DFT results

compound; symmetry; method; remark; enthalpy of formation [eV atom⁻¹]; experiment
β-gallium nitride; -; revPBE; -; -0.31; GaN (P63mc): formation enthalpy = -37.7 kcal/mol, or -0.817 eV/atom (standard heat of formation extracted from N2 equilibrium pressure curve, equilibrium N2 pressure)
Y2Mo4O15; P21/c; PBE+U; -; -2.52; -
alpha-alane (AlH3); -; vdW-DF2; -; -0.19; formation enthalpy = -11 kJ/mol, or -0.0285 eV/atom
orthorhombic palladium diselenide; Pbca; B3LYP; it relaxed far from the starting structure; -0.40; -